DFT results

vdW-DF-cx predicts that Sc2BiTe in C2/m has a DOS near EF (about ±0.4 eV) of 0.618 states/eV per atom.
DFT (r2SCAN) predicts that indium on the silver site in cubic LaPt4Ag in F-43m, #216 (1 of 8 replaced) has a DOS near EF (about ±0.4 eV) of 0.523 states/eV per atom.
DFT (PBEsol) predicts that a neutral missing sulfur atom (next to 2 Cd and 4 Mg) in orthorhombic Mg2Cd2S3Te in Cmmm, #65 (simulation box of 32 atoms) has a DOS near EF (about ±0.4 eV) of 0.115 states/eV per atom.
MS-B86bl predicts that a neutral tellurium antisite on the scandium site (next to 6 Sb) in hexagonal Sc3Sb2Te in P63/mmc, #194 (simulation box of 48 atoms) has a DOS near EF (about ±0.4 eV) of 0.501 states/eV per atom.
MGGAC gives tetragonal YbRhIn5 in P4/mmm, #123 (remark: doubtful) a DOS near EF (about ±0.4 eV) of 0.361 states/eV per atom.
TASK predicts that indium on the germanium site (8-fold site) in tetragonal Sr5Ge3 in I4/mcm, #140 (1 of 12 replaced) has a DOS near EF (about ±0.4 eV) of 0.465 states/eV per atom.
OFR2 gives tetragonal FeSi2 a DOS near EF (about ±0.4 eV) of 0.405 states/eV per atom.
DFT (PBEsol) gives a neutral missing lanthanum atom in monoclinic MgLaCu2Ga2 in C2/m, #12 (simulation box of 24 atoms) (remark: doubtful: it relaxed to a cell whose proportions differ from the given one's by over 8%) a DOS near EF (about ±0.4 eV) of 0.527 states/eV per atom.
hybrid DFT (HSE06) predicts that a neutral missing yttrium atom in trigonal Y3PdIn5 in P31m, #157 (simulation box of 27 atoms) has a DOS near EF (about ±0.4 eV) of 0.326 states/eV per atom.
r2SCAN+SOC predicts that a neutral tantalum antisite on the tin site in tetragonal Ta3Sn in P4/mmm, #123 (simulation box of 32 atoms) has a DOS near EF (about ±0.4 eV) of 0.647 states/eV per atom.
vdW-DF-C09 predicts that a neutral O interstitial in Ba6Bi3O2 in I4/mmm (33-atom cell) has a DOS near EF (about ±0.4 eV) of 0.630 states/eV per atom.
DFT (r2SCAN) predicts that germanium on the bismuth site (8-fold site) in hexagonal MgLa3Bi5 in P63/mcm, #193 (1 of 20 replaced) has a DOS near EF (about ±0.4 eV) of 0.584 states/eV per atom.
TASK predicts that a neutral missing tellurium atom in tetragonal Sc5GaTe4 in I4/m, #87 (simulation box of 30 atoms) has a DOS near EF (about ±0.4 eV) of 0.490 states/eV per atom.
hybrid DFT (HSE06) gives a neutral missing tellurium atom (3-fold site) in cubic Cr4AlTe8 in F-43m, #216 (simulation box of 26 atoms) a DOS near EF (about ±0.4 eV) of 0.204 states/eV per atom, a spin polarization near the Fermi level of 49.45 %, a net spin magnetization integrated over the cell of 24.04 μ_B and a maximum site-projected spin moment of 3.610 μ_B.
r2SCAN+D3(BJ)-ATM+SOC predicts that a neutral platinum antisite on the yttrium site in tetragonal YPtAg2 in I4/mmm, #139 (simulation box of 36 atoms) has a DOS near EF (about ±0.4 eV) of 0.372 states/eV per atom.
DFT (PBEsol) gives tetragonal Y5Zn2Bi in I4/mcm, #140 a DOS near EF (about ±0.4 eV) of 0.958 states/eV per atom.
BEEF-vdW predicts that hafnium on the titanium site in trigonal TiRhZn in P-3m1, #164 (1 of 12 replaced) has a DOS near EF (about ±0.4 eV) of 0.607 states/eV per atom.
BEEF-vdW predicts that a neutral missing cobalt atom (site 6 of 7) in orthorhombic V3Co13 in Amm2, #38 (simulation box of 32 atoms) (remark: doubtful) has a DOS near EF (about ±0.4 eV) of 1.257 states/eV per atom, a spin polarization near the Fermi level of -34.37 %, a net spin magnetization integrated over the cell of 21.35 μ_B and a maximum site-projected spin moment of 1.480 μ_B.
vdW-DF-C09 predicts that a neutral native zirconium interstitial in monoclinic ScZrCoGe2 in C2/m, #12 (simulation box of 30 atoms) has a DOS near EF (about ±0.4 eV) of 0.591 states/eV per atom.
DFT (r2SCAN) gives phosphorus on the sulfur site in orthorhombic MoCS in Cmc21, #36 (1 of 12 replaced) a DOS near EF (about ±0.4 eV) of 0.239 states/eV per atom.
optB88-vdW predicts that P substituting for Se (site 1 of 2) in TiPt2S2Se4 in P-3m1 (1 in 16) has a DOS near EF (about ±0.4 eV) of 0.414 states/eV per atom.
hybrid DFT (HSE06) predicts that a neutral Hf-on-As antisite in Hf6CuAs2 in P31m (27-atom cell) has a DOS near EF (about ±0.4 eV) of 0.559 states/eV per atom.
DFT (r2SCAN) predicts that BaMnIn3 in Pm-3m has a DOS near EF (about ±0.4 eV) of 0.483 states/eV per atom, a spin polarization near the Fermi level of 17.45 %, a Hill-averaged shear modulus GH of 25.29 GPa, a VRH-averaged elastic modulus E of 63.70 GPa, an elastic constant C11 of 120.9 GPa and an elastic constant C12 of 5.79 GPa.
optB88-vdW gives TaWN2 in Cmc21 a DOS near EF (about ±0.4 eV) of 0.404 states/eV per atom.